Simulation summary

DFT-r2SCAN run on Mg2YPd5 in I4/mmm finished: lattice constant a = 4.202 Å, unit cell dimension c = 14.90 Å
DFT-r2SCAN run on tetragonal CaRu4Sn6 in I-42m, No. 121 finished: lattice constant a = 6.887 Å, unit cell dimension c = 9.844 Å, mass density = 8.228 g/cc, mean nearest-neighbour distance = 2.661 Å, shortest interatomic contact = 2.569 Å
DFT-r2SCAN run on trigonal Hf2CoNi2Si4 in P3m1, No. 156 finished: lattice constant a = 3.848 Å, unit cell dimension c = 10.57 Å
r²SCAN+D3(BJ) run on orthorhombic NbMoSSe3 in Pmm2, No. 25, sulfur-site tellurium, 1 of 4 replaced finished: lattice constant a = 3.378 Å, lattice parameter b = 12.87 Å, unit cell dimension c = 5.845 Å, mean distance between the dopant and its 3 nearest neighbours = 2.759 Å, volume change per atom = 2.817 %